First-principles data

With GGA-PBEsol, we obtain for Mo₂Ag₂Cu (I4mm) (+0.8% uniaxial deformation along [001]) a frequency of the lowest Γ-point optical mode (negative values denote imaginary frequencies) of 79.80 cm-1.